Simulation summary

| crystal | symmetry | case | theory | remark | result |
|---|---|---|---|---|---|
| α-cristobalite SiO2(101) with single silanols (one OH per surface Si) at 4.9 per nm² | - | reaction O-VOCl2* + H → O-VOCl* + HCl (ligand's removal by a hydrogen atom; following O-H* + VOCl3 → O-VOCl2* + HCl; the grafted V is bonded to one O of the surface), 1.63 nm² slab cell | ωB97M-V//r2SCAN+rVV10 | not checked against measurements | reactant adsorption energy (negative if bound) 0.05 eV; energy of reaction between isolated reactants and isolated products -2.18 eV; reaction energy excluding product desorption (separated reactants to adsorbed products) -2.54 eV; energy required to desorb the gaseous product 0.36 eV |
| tetragonal O4 Si1 Zr1 | I4_1/amd | oxygen vacancy next to aluminum incorporated on the silicon sublattice, charge +2, spin 1/2, about C1 symmetry, nucleus: O with 2 Zr at 2.18 to 2.24 Å and 1 O at 2.45 Å, with the most spin | DD-PBE0 on HSE06 geometries | - | ¹⁷O hyperfine coupling (Axx + Ayy + Azz)/3 -41.7 MHz; ¹⁷O anisotropic hfi parameter (A∥ − a)/2 -133 MHz; e²qQ/h for ¹⁷O -16.1 MHz; Voronoi spin population of the atom 0.936 electrons |
| reaction Ru(Me-amd)2(CO)2* → Ru(Me-amd)(CO)2* + Me-amd* on Ru(0001) precovered with 5.0 CH3 per nm² | - | 1.59 nm² cell, Me-amd: N,N'-dimethylacetamidinate | optB88-vdW//rev-vdW-DF2 | the same calculation in rev-vdW-DF2 missed its lab check on clean surfaces' barriers; the clean surface was searched harder than the layer; DFT didn't follow the whole path; it binds differently on the clean surface | change in transition-state energy from the clean surface, with both energies relative to the gas 2.47 eV |
| Cu | Fm-3m | ordered substitutional alloy with Pb occupying 1/16 of the Cu sites, charge-neutral Cu15Pb supercell (Im-3m) | DFT (r2SCAN) | good to about 1 Å³ | misfit volume per Pb solute atom with respect to the pure host 14.4 Å³ |
| hexagonal B2 Nb1 | P6/mmm | silicon incorporated on the boron sublattice | PBEsol on r2SCAN geometries | not checked against measurements | solution energy of Si relative to bulk Si and bulk B 3.08 eV |
| loss of one H atom from adsorbed HCHO to the Mo(110) surface, leaving HCO* and H*, at a (CH3)3CN precoverage of 2.9 per nm² | - | simulation cell of 1.75 nm² in the surface plane | rev-vdW-DF2 | this method missed its lab check on clean surfaces' barriers; the clean surface's cell may differ in width | change in transition-state energy from the clean surface, with both energies relative to the gas 0.18 eV |
| Al1 N1 | - | scandium incorporated on the aluminum sublattice next to sulfur incorporated on the nitrogen sublattice, charge 0, spin 1/2, about Cs symmetry, nucleus: Al with 4 N at 1.84 to 1.91 Å, 3.1 Å from the atom with the most spin, mean of 2 alike | PBEsol on HSE06 geometries | the isotropic part lacks core polarization | isotropic hyperfine parameter a for ²⁷Al 4.71 MHz; ²⁷Al dipolar hyperfine coupling b (A∥ = a_iso + 2b) 2.28 MHz |
| hydroxylated α-Al2O3(0001) slab carrying 15.3 bridging OH groups per square nanometer of surface | - | surface O atom (bonded to H and 2 Al, and to Sn of the adsorbate; donating 2 H bonds to O; level with the adsorbate-free surface's top heavy atom) beside intact adsorbed SnCl2, coverage = 0.73/nm2 | r2SCAN+rVV10 | - | interatomic distance between bonded O and H atoms 0.98 angstrom; shortest O-Al bond distance 1.89 angstrom; largest bond length d(O–Al) 2.02 angstrom; surface–adsorbate O–Sn bond length 2.24 angstrom; r(H···O) of the shortest donated H-bond 2.00 angstrom |
| (-111) surface of monoclinic HfO2, hydroxylated with 2.3 terminal and 2.3 bridging OH per nm² | - | reaction O-Mg(C5H5)* + H2O → O-Mg(OH)* + CpH (co-reactant's ligand exchange; following O-H* + MgCp2 → O-Mg(C5H5)* + CpH; the grafted Mg is bonded to two O and one OH of the surface), periodic cell with a 1.31 nm² cross section | RPBE//r2SCAN+rVV10 | r2SCAN+rVV10 missed its lab check on barriers; a higher saddle may lie on the way; the barrier may be largely the molecule's release from another site; the saddle covers only a later part of the step; the saddle covers only part of the step | backward activation energy from the adsorbed product complex 0.39 eV |
| amorphous gallium zinc oxide with an atomic Ga:Zn ratio of 1:5 | - | Zn atom (with a share of the trapped electrons; neighbours O at 1.87 Å; nearest metal Zn at 2.45 Å; 3.75 Å from the defect) at an O vacancy holding one H (charge -1; as H on metal; the missing O was bonded to 2 Ga and 1 Zn; nearest metals Ga at 1.6 Å, Zn at 2.0 Å, Ga at 2.9 Å, Zn at 3.0 Å and Zn at 3.3 Å) | HSE06 on r2SCAN geometries | such values missed their lab check; a learned potential made the glass; metals trap two of the electrons, and in HSE06 such forms are almost never as stable as charge +1 | ⁶⁷Zn quadrupolar coupling constant C_Q -53.2 MHz; quadrupole asymmetry parameter η 0.10 |
| Al substituting for Co at the coincidence interface of Si-terminated CoSi2(111) with bcc Ta(110) | - | 1.22 nm² of interface per solute atom, supercell with 5:8 surface cells, rotation angle 24.7°, in-plane strains in Ta of 0.5% and -1.5% | DFT (PBEsol) | not checked against measurements; an idealized interface, with no sites tried inside the Ta | energy of the solute at its most stable segregation site minus that on a substitutional site in bulk CoSi2 -0.92 eV |
| amorphous gallium zinc oxide with an atomic Ga:Zn ratio of 1:1 | - | O atom (bonded to 2 Ga and 2 Zn at 1.88 to 2.03 Å), pristine, quenched model 3 | HSE06 on r2SCAN geometries | such values missed their lab check; a learned potential made the glass | ¹⁷O quadrupole coupling constant (C_Q) 1.53 MHz |
| clean Si(100)-p(2×2) with buckled dimers | - | N atom (in C2H6N; bonded to 2 C, and to Si of the surface) of the adsorbed product of the step HfCp(NMe2)3 → Hf(C5H5)(NMe2)2* + NMe2*, coverage = 0.85/nm2 | HSE06 ΔSCF on r2SCAN+rVV10 geometries | not checked against measurements; the product may have lower forms | N 1s binding-energy shift relative to gas-phase HfCp(NMe2)3 (N bonded to 2 C and Hf), averaged over 3 atoms of this kind 0.24 eV |
| In1 N1 | - | silicon incorporated on the indium sublattice, net charge +1 per defect, number density 1 x 10^20/cm^3, scattering by free charge carriers excluded | HSE06 (partly with r2SCAN force constants) + T-matrix and Boltzmann transport | the same calculation in r2SCAN missed its lab check on dopants that give free carriers | mean phonon-defect scattering rate at 0.5 THz (mass perturbation only) 0.010 ns⁻¹; mean phonon-defect scattering rate at 1 THz (mass perturbation only) 0.15 ns⁻¹; mean phonon-defect scattering rate at 1.5 THz (mass perturbation only) 0.71 ns⁻¹; mean phonon-defect scattering rate at 2 THz (mass perturbation only) 2.1 ns⁻¹; mean phonon-defect scattering rate at 3 THz (mass perturbation only) 16 ns⁻¹; mean phonon-defect scattering rate at 4 THz (mass perturbation only) 43 ns⁻¹ |
| O interstitial near SiO2/Si(001) with 1.5% biaxial tension | - | 8.3 Å into the Si from interface 1, bonded to 2 Si at charge 0 | hybrid DFT (HSE06) | one site in one model; shallow levels aren't counted | charge state stable for all Fermi levels in the Si band gap 0.00 e |
| Al in place of Hf at the 180° domain wall on (010) in polar orthorhombic (Pca21) Hf0.5Zr0.5O2 | - | with the tetragonal pattern kept and the polar layers in register, cations ordered in planes that alternate along c, at -1% biaxial strain across the polar axis, charge -1, defect at (0, 0, 0) of the non-polar parent's cell, one defect per 53 Å² of wall | r2SCAN+rVV10 | not checked against measurements; the wall slides freely from some places; the wall is held partway through a step, so it depends on the defects' spacing; uncorrected for its images' field, which can attract the wall | binding energy of the defect to the domain wall, positive for attraction 0.364 eV |
| 4H-SiC | - | silicon on the carbon site next to magnesium incorporated on the silicon sublattice, Si on h and C on k, m = 1 μB at charge +1, m = 0 μB at charge 0, q = 0 in a metastable configuration | hybrid DFT (HSE06) | it has rearranged away from the named sites; one charge is never the lowest (negative U); such values missed their lab check | reorganisation energy λ for q = +1, starting at the q = 0 equilibrium geometry 0.53 eV; SHR in charge state +1, from the geometry of charge state 0 19; effective vibrational quantum ħΩ at charge +1 along the generalized coordinate Q between charge states +1 and 0 24 meV; reorganisation energy λ for q = 0, starting at the q = +1 equilibrium geometry 0.74 eV; SHR in charge state 0, from the geometry of charge state +1 28; effective vibrational quantum ħΩ at charge 0 along the generalized coordinate Q between charge states +1 and 0 24 meV |
| perovskite SrZrO3 with 2 In for Zr and 1 O vacancy in 8 formula units | - | lowest arrangement found, stress-free, space group Pm, pseudocubic axes a ≤ b ≤ c, single domain at 0 K and fixed strain | DFT (PBEsol) | not checked against measurements | differential permittivity along a averaged over fields from −1 to +1 MV/cm 33.6; polarization change ΔP along a under an applied field of 1 MV/cm 2.89 μC cm⁻²; ESD at 1 MV/cm along a 1.45 J/cm³ |
| reaction RhF6* → RhF5* + F* on Si-terminated MnP-type RhSi(011) (axes b < a < c) precovered with 3.8 N(CH3)2 per nm² | - | simulation cell of 1.58 nm² in the surface plane | optB88-vdW//rev-vdW-DF2 | the same calculation in rev-vdW-DF2 missed its lab check on clean surfaces' barriers; the layer rearranges into a higher form than its reference, and a lower one may exist; any barrier to entering the layer is left out | ETS − E(gas-phase reactant) -7.05 eV |
| self-trapped holes (a peroxide at charge +2) in amorphous In-Zn oxide (In:Zn = 5:1) | - | on atoms within a few Å of an O site at the top of the valence band, originally bonded to Zn at 1.94 Å, In at 2.08 Å, In at 2.11 Å, Zn at 2.18 Å | HISS | a learned potential made the glass; not checked against measurements, and a related check on crystals missed; one site in one model | charge-state transition level (+2/0) under the CBM 0.73 eV; charge-state transition level (+2/0) referenced to the VBM 2.10 eV |
| the reaction Al(CH3)2F* → Al(CH3)2* + F* on Al-terminated NiAl(100) | - | - | optB88-vdW//rev-vdW-DF2 | this method puts whole depositions too far uphill | ΔrE for separately adsorbed species -0.13 eV |
| perovskite cell of 8 SrHfO3 units with 1 of its hafnium atoms replaced by germanium | - | fully optimized at 0 GPa, R-3 space group | DD-PBE0 on r2SCAN+rVV10 geometries | not checked against measurements; functionals give different space groups | calculated band gap 6.35 eV |
| Ir(111) with 0.25 ML of O in fcc hollows, (2×2) | - | band of the bend of CH bonded to two C and Ru (mixed with the C-C stretch of CH bonded to two C and Ru; the 2nd highest in wavenumber of 7 such; one mode per cell) at the reacting site after the step RuCp2 → C10H9Ru* + H* (RuCp2 dissociates at a C-H bond of a ring), lateral cell size 1.0 nm² | r2SCAN+rVV10 | the product may have lower forms | relative weight of the specified vibration in the band 61 % |
| SiHCl3(ad) → SiHCl2(ad) + Cl(ad) on RuSi(110) (CsCl prototype, Ru/Si-terminated) with Ru precoverage 16.5 nm⁻² | - | simulation cell of 0.97 nm² in the surface plane | rev-vdW-DF2 | this method missed its lab check on clean surfaces' barriers; the program warned about an electronic state; an adsorbed state may be short-lived; it may split as it lands; the saddle is mainly another motion than the bond's breaking; further bonds break past the saddle | transition-state energy relative to the adsorbed reactant 0.11 eV |